Computed values

transition-state theory on rev-vdW-DF2//r2SCAN+rVV10 run on clean W(110) surface, reaction WCl5 → WCl4* + Cl* at a full inhibitor layer of bis(dimethylamino)dimethylsilane (bound by SiMe2(NMe2)2 → SiC4H12N* + C2H6N*; 1.3 per nm²), less one molecule per cell,, 1.48 nm² cell, gas at 10 Pa (remark: not checked against measurements; from a constrained structure, not a true saddle; other bonds change too; with estimated vibrations) finished: log10 of the reverse rate constant in s⁻¹ at 400 °C = 5.4
transition-state theory on optB88-vdW//r2SCAN+rVV10 run on bare TiN(100), reaction MoO2Cl2 → MoO2Cl* + Cl* at a full inhibitor layer of ethanethiol (bound by EtSH → C2H5S* + ½ H2; 5.0 per nm²), less one molecule per cell,, 1.78 nm² cell, gas at 10 Pa (remark: not checked against measurements; from a constrained structure, not a true saddle; its electronic state is in doubt; other bonds change too; the inhibitors move aside, over an unknown barrier; with estimated vibrations) finished: log10 of the reverse rate constant in s⁻¹ at 400 °C = 7.0
transition-state theory on r2SCAN+rVV10 run on bare Mo(110), reaction Mo(CO)6 → Mo(CO)5* + CO* at a full inhibitor layer of isopropanol (bound by iPrOH → C3H7O* + ½ H2; 3.9 per nm²), less one molecule per cell,, 1.54 nm² cell, gas at 10 Pa (remark: not checked against measurements; from a constrained structure, not a true saddle; the inhibitors move aside, over an unknown barrier; with estimated vibrations) finished: log10 of the reverse rate constant in s⁻¹ at 250 °C = 11.4, log10 γ (γ = reaction probability per collision) at 250 °C = 0.0
transition-state theory on rev-vdW-DF2//r2SCAN+rVV10 run on amorphous Al2O3 film surface with an areal OH density of 7.2/nm², reaction PH3 → PH2* + H* (with the H going to the surface's O), 1.11 nm² cell, gas at 10 Pa (remark: this method missed its lab check on sticking probabilities; one patch of a glass that a learned potential made; other bonds change too; the slab has a lower form) finished: log10 of the reverse rate constant in s⁻¹ at 250 °C = 6.8
transition-state theory on optB88-vdW//r2SCAN+rVV10 run on clean Ru(0001) surface, reaction HfCp(NMe2)3 → C11H22HfN3* + H* (by C-H scission; HfCp(NMe2)3 = (cyclopentadienyl)tris(dimethylamido)hafnium) at a full inhibitor layer of 3-hexyne (bound by hexyne → C6H9* + ½ H2; 3.2 per nm²), 1.57 nm² cell, gas at 10 Pa (remark: not checked against measurements; a product has no bond to the surface, and might desorb; with estimated vibrations) finished: log10 of the reverse rate constant in s⁻¹ at 250 °C = 6.3
transition-state theory on rev-vdW-DF2//r2SCAN+rVV10 run on amorphous HfO2 with 6.7 OH per nm², reaction O-H* + Hf(NEtMe)4 → O-Hf(NEtMe)3* + HNEtMe (Hf(NEtMe)4 = tetrakis(ethylmethylamido)hafnium) at a full inhibitor layer of bis(dimethylamino)dimethylsilane (bound by SiMe2(NMe2)2 + H* → SiC4H12N* + C2H7N; 1.7 per nm²), less one molecule per cell,, 1.19 nm² cell, gas at 10 Pa (remark: not checked against measurements; one patch of a glass that a learned potential made; other bonds change too; with estimated vibrations) finished: log10 of the reverse rate constant in s⁻¹ at 250 °C = 13.0, log10 γ (γ = reaction probability per collision) at 250 °C = -1.3
transition-state theory on r2SCAN+rVV10 run on amorphous Si3N4 with 4.3 NH2 and 4.3 NH per 100 Å² of surface, reaction C11H19O2* + H2 → Hthd + H* at a full inhibitor layer of 2,2,6,6-tetramethyl-3,5-heptanedione (enol) (bound by Hthd + NH2* → C11H19O2* + NH3; 1.7 per nm²), 1.16 nm² cell, gas at 10 Pa (remark: this method missed its lab check on layers' densities and losses; crowded by its periodic images; its edge-sharing tetrahedra may be unusually reactive; one patch of a glass that a learned potential made; the slab has a lower form) finished: log10 of the reverse rate constant in s⁻¹ at 250 °C = -2.3, log10 γ (γ = reaction probability per collision) at 250 °C = -22.4
transition-state theory on rev-vdW-DF2//r2SCAN+rVV10 run on amorphous SiO2 film surface with an areal OH density of 4.1/nm², reaction [C4H9O3P]H* + Hf(NMe2)4 → [C4H9O3P]Hf(NMe2)3* + HNMe2 (Hf(NMe2)4 = tetrakis(dimethylamido)hafnium) at a full inhibitor layer of butylphosphonic acid (bound by BuPO3H2 + OH* → PC4H10O3* + H2O; 3.4 per nm²), 1.45 nm² cell, gas at 10 Pa (remark: not checked against measurements; a chelated product may be lower; from a constrained structure, not a true saddle; one patch of a glass that a learned potential made; the slab has a lower form; the top may be a constrained point on the way into the layer; with estimated vibrations) finished: log10 of the reverse rate constant in s⁻¹ at 250 °C = -4.2